We ran vdW-DF2 on NbCl5 on NH-terminated TiN(111), with 1 ML NH in the next-layer N sites (molecularly adsorbed at 1.08 per nm²) (remark: not checked against measurements; an idealized termination) and found that its adsorption energy, negative when adsorption is favourable is -1.46 eV.

When pyridine adsorbed on α-quartz SiO2(0001) with 9.7 F per nm² (molecularly adsorbed at 0.70 per nm²) is calculated with HSE06-D3//r2SCAN+rVV10 (remark: not checked against measurements), the adsorption energy, negative when adsorption is favourable is -0.69 eV.

When AlH(CH3)F/RuAl(110) with mixed Al/Ru termination is calculated with optB88-vdW//rev-vdW-DF2 (remark: the same calculation in rev-vdW-DF2 missed its lab check; some starts fell apart, so it may be short-lived), the surface binding energy of the adsorbate, Eb (negative if bound) is -2.72 eV and the formation energy relative to Al(s), CH4(g), HF(g) and H2(g) is -3.23 eV.

When Al(C2H5)3 on the Al/Ir-terminated IrAl(110) surface at an initial Ir adatom coverage of 15.6 nm⁻² (surface cell area 1.02 nm²) is calculated with optB88-vdW//rev-vdW-DF2 (remark: the same calculation in rev-vdW-DF2 missed its lab check on clean surfaces; a bond is so stretched that an adsorbate may be little more than its pieces; an adsorbed state may be short-lived; it may split as it lands), the surface binding energy of the adsorbate, Eb (negative if bound) is -3.29 eV.